According to scalar-relativistic r²SCAN, an isolated system of one neutral calcium atom and one neutral tellurium atom (unrestricted formalism, lowest electronic state obtained) has a net number of unpaired spins at a separation of 1.2 Å of 2, a net number of unpaired spins at a separation of 1.3 Å of 2, a net number of unpaired spins at a separation of 1.4 Å of 2, a net number of unpaired spins at a separation of 1.5 Å of 0.00, a net number of unpaired spins at a separation of 1.6 Å of 0.00 and a net number of unpaired spins at a separation of 1.8 Å of 0.00.
According to DFT (r2SCAN), Ta on Y's site in cubic Y2O3 (Ia-3) (on the 24d site with 6 O neighbours at a mean 2.28 Å) (remark: the spin is unsure) has an unpaired-spin count for q = +2 of 0.0, an unpaired-spin count for q = 0 of 0.0, an unpaired-spin count for q = -1 of 1 and a local magnetic moment on the Ta atom in charge state -1, within its PAW sphere of 0.50 μ_B.
At the HSE06 on r²SCAN geometries level, a Ga atom (neighbours O at 1.85, 1.87 and 1.88 Å; nearest metal In at 3.25 Å; 1.88 Å from the defect) with the most spin in its sphere at an O vacancy (charge +1; the missing O was bonded to 2 In and 1 Ga; nearest metals Ga at 1.9 Å, In at 2.2 Å, In at 2.6 Å, In at 3.5 Å and In at 3.7 Å) in amorphous In-Ga-Zn oxide (In:Ga:Zn = 3:1:1) (remark: not checked against measurements; a learned potential made the glass; it may ionize in a larger cell; this method's Ga and In couplings were 30 to 70% too small in two measured radicals; the isotropic part lacks core polarization; this form is never the stable one in HSE06) shows a ⁶⁹Ga isotropic hyperfine coupling constant of 2451 MHz, a principal value of A(⁶⁹Ga) with the smallest magnitude of 2398 MHz, a ⁶⁹Ga hyperfine tensor eigenvalue of second-largest magnitude of 2399 MHz and a gallium-69 principal hyperfine parameter A of largest magnitude of 2555 MHz.
According to DD-PBE0 on HSE06 geometries, the v(Si)–Hᵢ complex in zinc-blende Si₀.₅Ge₀.₅ (No. 216) (an ordered alloy, charge -2, spin 1/2, about Cs symmetry, nucleus: Si with 4 Ge at 2.41 to 2.47 Å, 2.47 Å from the atom with the most spin, mean of 2 alike) (remark: the isotropic part lacks core polarization) has an isotropic HFCC of ²⁹Si of -47.2 MHz and an axial component b of the ²⁹Si hyperfine tensor (A∥ = a + 2b) of -6.60 MHz.
At the transition-state theory on optB88-vdW//r²SCAN+rVV10 level, the reaction O-H* + MoO2Cl2 → O-MoO2Cl* + HCl at a full inhibitor layer of acetic acid (bound by AcOH + OH* → C2H3O2* + H2O; 5.4 per nm²) on amorphous Al2O3 with 7.2 OH per nm² (1.11 nm² cell, gas at 10 Pa) (remark: not checked against measurements; one patch of a glass that a learned potential made; the reference layer relaxed to a lower form; the slab has a lower form; with estimated vibrations) shows a log10 of the rate coefficient for desorption of the gaseous product in s⁻¹ at 400 °C of 12.2.
According to transition-state theory on PBEsol with r²SCAN+rVV10's prefactor, a single Ru adatom on a 1-ML pseudomorphic Pd overlayer on Mo(110) (remark: not checked against measurements; the added element's arrangement is assumed; the prefactor is assumed, and may be tenfold off) has an exchange rate per path with a surface atom at 25 °C of 17 s⁻¹, an exchange rate per path with a surface atom at 100 °C of 3100 s⁻¹, an exchange rate per path with a surface atom at 250 °C of 1.1e+06 s⁻¹ and an exchange rate per path with a surface atom at 400 °C of 3.1e+07 s⁻¹.
According to DD-PBE0 on HSE06 geometries, interstitial C in alpha-quartz SiO2 (P3221) (charge -1, spin 1/2, about C1 symmetry, nucleus: C with 1 O at 1.33 Å and 2 Si at 1.81 Å, part of the defect and with the most spin) has a ¹³C isotropic hyperfine parameter a_iso of 50.2 MHz, an axial component b of the carbon-13 hyperfine tensor (A∥ = a + 2b) of 57.4 MHz and a Voronoi spin population of the atom of 0.636 electrons.
At the rev-vdW-DF2 level, an ordered monolayer of the alkyne C8H6 (Si-H* + R-C≡CH → Si-CH=CHR*, R = phenyl) on (111) face of Si with one Si–H bond per top-layer atom (coverage 5.21 molecules nm⁻², 2 per surface cell) (remark: this kind of calculation missed its lab check; such changes were mostly too negative) shows a ΔΦ (vacuum level shift, no band bending) of -1.15 eV.
At the HSE06 on r²SCAN geometries level, a Zn atom (neighbours O at 1.91, 1.95, 1.97 and 2.07 Å; nearest metal Ga at 2.98 Å; 3.6 Å from the defect) at an O vacancy holding one H (charge 0; as H on metal; the missing O was bonded to 2 Ga and 1 Zn; nearest metals Zn at 1.6 Å, Ga at 1.9 Å, Ga at 2.2 Å, Zn at 3.3 Å and Zn at 3.6 Å) in amorphous gallium zinc oxide with an atomic Ga:Zn ratio of 2:1 (remark: not checked against measurements; a learned potential made the glass; the isotropic part lacks core polarization; this form is never the stable one in HSE06) shows an isotropic ⁶⁷Zn hyperfine coupling constant of -9.3 MHz, a ⁶⁷Zn hyperfine principal value (smallest in magnitude) of -8.7 MHz, a principal ⁶⁷Zn HFCC (middle in magnitude) of -9.4 MHz and a largest-magnitude principal value of the ⁶⁷Zn hyperfine tensor of -9.7 MHz.
According to RPBE + a Boltzmann size-effect model, L10 CuAu (P4/mmm) ((111) top surface, current in that plane and perpendicular to [1-10], single crystal with fully diffuse surfaces) (remark: not checked against measurements; its bulk resistivity comes from a calculation that missed its lab check; the lattice has imaginary phonons at 295 K in one or more functionals) has a ρ_film (5 nm, 295 K) of 11.6 μΩ·cm, a ρ_film (10 nm, 295 K) of 7.88 μΩ·cm and a ρ_film (20 nm, 295 K) of 5.74 μΩ·cm.
At the HSE06 on r²SCAN+rVV10 geometries level, antipolar orthorhombic (Pbca) ZrO2 with Sr on 6.25% of the cation sites and compensating vacancies on 3.12% of the O sites, with the dopants filling adjacent cation planes in turn, normal to the polar phase's c axis (no external stress, supercell composition Zr₃₀Sr₂O₆₂) (remark: not checked against measurements) shows an E − E_Pca2_1 of -0.9 meV per formula unit.
At the harmonic transition-state theory on optB88-vdW//rev-vdW-DF2 level, *HCHO → *HCO + *H on TaSi₂(101̄2) (Si-terminated) (remark: the same calculation in rev-vdW-DF2 missed its lab check on barriers; the surface itself rearranges) shows a log10 k_f(200 °C) in s⁻¹ of 2.2, a log10 k_f(300 °C) in s⁻¹ of 4.1, a log10 k_f(400 °C) in s⁻¹ of 5.5, a log10 of the reverse rate constant in s⁻¹ at 300 °C, per site at unit coverages of 7.4 and a log10 of the reactive sticking coefficient at 300 °C of 0.0.
At the r²SCAN+rVV10 level, a substrate-free (001) film of beta-Ga₂O₃ (C2/m) made up of 6 cationic layers (clean surfaces, biaxial strain ε = -2%, indices of the 12.2 × 3.0 × 5.8 Å bulk cell) (remark: not checked against measurements; the k-mesh can miss a band edge) shows an E_ea relative to the bulk conduction-band edge (mean of both sides) of 5.24 eV.
According to transition-state theory on PBE0-D3(BJ) with Lindemann falloff, the gas-phase reaction Al(CH3CH(CH2)CH3)2(dmap) → AlH(CH3CH(CH2)CH3)(dmap) + CH3C(CH2)CH3 (dmap: 1-dimethylamino-2-propoxide) (remark: the same calculation in ωB97M-V missed its lab check on main-group rates) has a log10(k/s⁻¹) at 300 °C and 100 Pa N₂ of -2.4.
At the ωB97M-V without VV10//ωB97X-D3(BJ) level, gaseous TaFCl4 (name: tetrachlorofluorotantalum) shows a permanent dipole moment (PDM) of 0.13 D.
At the RPBE on rescaled r²SCAN geometries (VASP) level, substitutional Li on the Ru site at the (111) intrinsic stacking fault in ruthenium (Ru) (No. 225) (vs. its position in the bulk host) (remark: not checked against measurements) shows a site energy at 1.1 Å from the fault center (hexagonal stacking) of 0.176 eV, a site energy at 3.2 Å from the fault center (cubic stacking) of 0.002 eV and a site energy at 5.4 Å from the fault center (cubic stacking) of -0.095 eV.